Calculated properties

SiO2/strained-Si0.75Ge0.25(001) (in-plane lattice constant of Si), O atom (bonded to 2 Si at 1.64 to 1.66 Å with an angle of 161°; 2.6 Å from the defect's centre; 2.9 Å into the amorphous SiO2 from the interface) at an O vacancy (charge 0; 2.2 Å into the amorphous SiO2 from the interface) in a stack by HSE06 ΔSCF (remark: atoms' shifts narrowly missed their lab check; one small model of the interface; the alloy is an ordered stand-in) => O 1s binding energy shift with respect to the same atom without the defect -0.31 eV
bare, unpassivated (-111) surface of the monoclinic polymorph of ZrO2, C atom (in C12H10Co2O6; bonded to O, C and 2 Co) of reacted dicobalt hexacarbonyl tert-butylacetylene (rearranged), areal coverage of 0.75 per square nanometer by HSE06 ΔSCF on r²SCAN+rVV10 geometries (remark: not checked against measurements; other products may be lower; less sure, as electrons probably drifted into a level that the hole pulls down) => core-level C 1s binding-energy shift (relative to C bonded to O and Co in gaseous CCTBA, a mean over 6 such atoms) -1.80 eV
wurtzite AlN, Mg_Al–Be_Al, charge -1, spin 1/2, about Cs symmetry, nucleus: N with 4 Al at 1.88 to 1.90 Å, 2.92 Å from the atom with the most spin, mean of 2 alike by DD-PBE0 on HSE06 geometries => ¹⁴N isotropic hyperfine coupling constant 1.52 MHz, dipolar hyperfine coupling T of ¹⁴N (A∥ = A_iso + 2T) 1.82 MHz, atomic spin population (Voronoi partitioning) 0.030 electrons
S on Si's site with added H near the interface of Si3N4 on Si(001), 3.3 Å into the Si from interface 1 by r2SCAN (remark: one site in one model; this method missed its lab check) => relaxed Si-H bond length, charge +1 1.469 angstrom, harmonic Si–H stretching wavenumber in charge state +1 2272 cm⁻¹, anharmonic Si–H stretch-mode frequency at charge state +1 2189 cm⁻¹, harmonic Si–²H stretching frequency, charge state +1 1635 cm⁻¹, anharmonic fundamental Si–²H stretch wavenumber, charge state +1 1592 cm⁻¹
zinc-blende InP in F-43m, Vac_P–N_P, charge +1, atom: P with 4 In at 2.54 to 2.60 Å, 4.1 Å from the defect by HSE06 ΔSCF on r²SCAN geometries (remark: such values missed their lab check, which had only other elements; one k-point can split like atoms by about 0.3 eV) => P 2p binding energy shift with respect to the pristine bulk 0.42 eV
amorphous In-Ga-Zn-O (In:Ga:Zn = 3:1:2), Zn atom (bonded to 4 O; 3.14 Å from the defect) at interstitial H (charge +1; as a hydroxyl; nearest metals Zn at 2.3 Å, Zn at 2.5 Å, Zn at 2.8 Å, Ga at 3.1 Å and Zn at 3.1 Å) by r2SCAN (remark: not checked against measurements; a learned potential made the glass; without the cell's charged background, about 0.2 eV higher per unit of positive charge; with the core hole its sign may differ) => Zn 1s binding energy shift without final-state effects, relative to the Zn average in the defect-free film 0.45 eV, initial-state ΔBE(Zn 1s) vs. the same atom without the defect 0.03 eV
reaction Ru(EtCp)* + H* → Ru* + EtCpH* on Al/Ru-terminated RuAl(110), EtCpH: 1-ethylcyclopentadiene by RPBE//rev-vdW-DF2 (remark: this method puts whole depositions too far uphill) => reaction energy relative to isolated adsorbed species, without coadsorbate interactions 1.72 eV
cubic BN, Au_B defect by r²SCAN with HSE06 band edges (remark: not converged with the cell's size; spin-orbit coupling matters here, and is left out; less sure for a partly filled d or f shell; the host's gap may be too narrow) => trap level Et − Ev (-1/-2) 3.90 eV, trap depth Ec − Et (-1/-2) 1.89 eV
ordered In0.125Al0.875N in Cm, vanadium atom occupying an aluminum lattice site, chemically ordered alloy, 4b site, 4 N neighbors, mean bond length 1.90 Å by r2SCAN => unpaired-spin count for q = +2 0.0, unpaired-spin count for q = +1 1, unpaired-spin count for q = 0 2, unpaired-spin count for q = -1 3, V local moment for q = +1 (PAW sphere) 0.97 Bohr magnetons, V local moment for q = 0 (PAW sphere) 1.81 Bohr magnetons
gas-phase formation of InClF2 and HCl from InCl2F and HF by protonolysis by r²SCAN-D4//ωB97X-D3(BJ) => ΔH_rxn at 298 K 53.1 kJ/mol
amorphous In-Ga-Zn-O (In:Ga:Zn = 2:3:1), Ga atom (bonded to 4 O; 2.32 Å from the defect) at an O vacancy (charge +2; the missing O was bonded to 1 In and 2 Ga; nearest metals In at 2.0 Å, Ga at 2.3 Å, Ga at 2.5 Å, Ga at 3.5 Å and Ga at 3.7 Å) by HSE06 on r²SCAN geometries (remark: such values missed their lab check; a learned potential made the glass; includes a lasting rearrangement of the glass) => C_Q (e²qQ/h) of ⁷¹Ga 25.4 MHz
WS2 in P6_3/mmc, 2H phase, sheared along [1-100] on (0001), remaining stresses zero by r²SCAN+rVV10 => gap between the layers (at 5.2% shear strain) 3.174 Å, gap between the layers (at 5.7% shear strain) 3.185 Å, gap between the layers (at 6.1% shear strain) 3.192 Å, gap between the layers (at 7% shear strain) 3.219 Å